Calculated properties

With transition-state theory on rev-vdW-DF2//r2SCAN+rVV10, we obtain for the reaction [C5H9O2]* + HfCp(NMe2)3 → NMe2* + [C5H9O2]Hf(C5H5)(NMe2)2* (HfCp(NMe2)3 = (cyclopentadienyl)tris(dimethylamido)hafnium) at a full inhibitor layer of pivalic acid (bound by tBuCOOH + OH* → C5H9O2* + H2O; 3.3 per nm²) on amorphous HfO2 with 6.7 OH/nm² (surface cell area 1.19 nm², p = 10 Pa) (remark: not checked against measurements; from a constrained structure, not a true saddle; one patch of a glass that a learned potential made; the final products' energy is unknown; with estimated vibrations) a common logarithm of the net per-site reaction rate in s⁻¹ at 150 °C, competition from other reactions ignored of -37.8, a common logarithm of the net per-site reaction rate in s⁻¹ at 250 °C, competition from other reactions ignored of -32.0 and a common logarithm of the net per-site reaction rate in s⁻¹ at 350 °C, competition from other reactions ignored of -28.0.
With transition-state theory on rev-vdW-DF2//r2SCAN+rVV10, we obtain for the reaction Mo(CO)6 → Mo(CO)5* + CO at a full inhibitor layer of butyltrihydroxysilane (bound by Si(nBu)(OH)3 + H* → SiC4H11O2* + H2O; 2.8 per nm²) on amorphous SiO2 with 4.1 OH/nm² (surface cell area 1.45 nm², p = 10 Pa) (remark: not checked against measurements; from a constrained structure, not a true saddle; one patch of a glass that a learned potential made; the slab has a lower form; with estimated vibrations) a common logarithm of the net per-site reaction rate in s⁻¹ at 150 °C, competition from other reactions ignored of -19.4, a common logarithm of the net per-site reaction rate in s⁻¹ at 250 °C, competition from other reactions ignored of -15.5 and a common logarithm of the net per-site reaction rate in s⁻¹ at 350 °C, competition from other reactions ignored of -12.9.
Calculations on the reaction O-H* + MoCl5 → O-MoCl4* + HCl on amorphous Ta2O5 with 4.7 OH/nm² (surface cell area 1.27 nm², p = 10 Pa) with transition-state theory on rev-vdW-DF2//r2SCAN+rVV10 (remark: this method missed its lab check on sticking probabilities; a higher saddle may lie on the way; includes a surface proton's move; one patch of a glass that a learned potential made; other bonds change too; the slab has a lower form; with estimated vibrations) yield a common logarithm of the net per-site reaction rate in s⁻¹ at 150 °C, competition from other reactions ignored of 4.2, a common logarithm of the net per-site reaction rate in s⁻¹ at 250 °C, competition from other reactions ignored of 4.1, a common logarithm of the net per-site reaction rate in s⁻¹ at 350 °C, competition from other reactions ignored of 4.1 and a common logarithm of the net per-site reaction rate in s⁻¹ at 450 °C, competition from other reactions ignored of 4.1.
Calculations on the reaction RuO4 → RuO4* (in which the surface's Si-N bond parts) at a full inhibitor layer of butyltrihydroxysilane (bound by Si(nBu)(OH)3 + NH2* → SiC4H11O3* + NH3; 3.4 per nm²), less one molecule per cell, on amorphous Si3N4 with 4.3 NH2 and 4.3 NH per nm² (1.16 nm² cell, gas at 10 Pa) with transition-state theory on rev-vdW-DF2//r2SCAN+rVV10 (remark: not checked against measurements; a structure isn't fully relaxed; from a constrained structure, not a true saddle; its edge-sharing tetrahedra may be unusually reactive; one patch of a glass that a learned potential made; other bonds change too; the final products' energy is unknown; the reference layer relaxed to a lower form; the slab has a lower form; with estimated vibrations) yield a common logarithm of the net per-site reaction rate in s⁻¹ at 150 °C, competition from other reactions ignored of -45.2, a common logarithm of the net per-site reaction rate in s⁻¹ at 250 °C, competition from other reactions ignored of -36.4 and a common logarithm of the net per-site reaction rate in s⁻¹ at 350 °C, competition from other reactions ignored of -30.4.
Calculations on the reaction MoCl5 → MoCl4* + Cl* at a full inhibitor layer of ethanol (bound by EtOH + OH* → C2H5O* + H2O; 5.4 per nm²) on amorphous Al2O3 with 7.2 OH/nm² (surface cell area 1.11 nm², p = 10 Pa) with transition-state theory on rev-vdW-DF2//r2SCAN+rVV10 (remark: not checked against measurements; from a constrained structure, not a true saddle; one patch of a glass that a learned potential made; the product can fall back, so it assumes a further step that takes 1 s; the slab has a lower form; the top may be a constrained point on the way into the layer; with estimated vibrations) yield a common logarithm of the net per-site reaction rate in s⁻¹ at 250 °C, competition from other reactions ignored of -19.4, a common logarithm of the net per-site reaction rate in s⁻¹ at 400 °C, competition from other reactions ignored of -18.2 and a common logarithm of the net per-site reaction rate in s⁻¹ at 550 °C, competition from other reactions ignored of -17.4.
Calculations on the reaction [C2H5O]* + Hf(MeCp)2Me(OMe) → Me* + [C2H5O]Hf(MeCp)2(OMe) (Hf(MeCp)2Me(OMe) = methoxo(methyl)bis(methylcyclopentadienyl)hafnium) at a full inhibitor layer of ethanol (bound by EtOH → C2H5O* + ½ H2; 6.7 per nm²), less one molecule per cell, on bare W(110) (1.48 nm² cell, gas at 10 Pa) with transition-state theory on optB88-vdW//r2SCAN+rVV10 (remark: not checked against measurements; a higher saddle may lie on the way; an inhibitor lifts off the surface, over an unknown barrier; from a constrained structure, not a true saddle; includes a rearrangement of the surface; the reference layer relaxed to a lower form; the top may be a constrained point on the way into the layer; with estimated vibrations) yield a common logarithm of the net per-site reaction rate in s⁻¹ at 150 °C, competition from other reactions ignored of -25.7, a common logarithm of the net per-site reaction rate in s⁻¹ at 250 °C, competition from other reactions ignored of -21.8 and a common logarithm of the net per-site reaction rate in s⁻¹ at 350 °C, competition from other reactions ignored of -19.1.
Calculations on the reaction [C4H9S]* + HfCpCl3 → Cl* + [C4H9S]Hf(C5H5)Cl2 (HfCpCl3 = trichloro(cyclopentadienyl)hafnium) at a full inhibitor layer of butanethiol (bound by BuSH → C4H9S* + ½ H2; 5.7 per nm²) on pristine Ru(0001) (surface cell area 1.57 nm², p = 10 Pa) with transition-state theory on r2SCAN+rVV10 (remark: not checked against measurements; from a constrained structure, not a true saddle; the final products' energy is unknown; with estimated vibrations) yield a common logarithm of the net per-site reaction rate in s⁻¹ at 150 °C, competition from other reactions ignored of -47.9, a common logarithm of the net per-site reaction rate in s⁻¹ at 250 °C, competition from other reactions ignored of -39.2 and a common logarithm of the net per-site reaction rate in s⁻¹ at 350 °C, competition from other reactions ignored of -33.2.
Calculations on the reaction C3H7Cl2Si* → C3H7* + Cl2Si* at a full inhibitor layer of trichloro(propyl)silane (bound by Si(nPr)Cl3 → SiC3H7Cl2* + Cl*; 2.0 per nm²) on pristine Cu(111) (lateral cell area: 1.48 nm²) with transition-state theory on optB88-vdW//r2SCAN+rVV10 (remark: r2SCAN+rVV10 missed its lab check on layers' densities and losses; an unconfirmed saddle; the product can fall back, so it assumes a further step that takes 1 s; the products may lie far above their lowest places; with estimated vibrations) yield a common logarithm of the net per-site reaction rate in s⁻¹ at 150 °C, competition from other reactions ignored of -18.1, a common logarithm of the net per-site reaction rate in s⁻¹ at 250 °C, competition from other reactions ignored of -14.6, a common logarithm of the net per-site reaction rate in s⁻¹ at 350 °C, competition from other reactions ignored of -12.3 and a common logarithm of the net per-site reaction rate in s⁻¹ at 450 °C, competition from other reactions ignored of -10.6.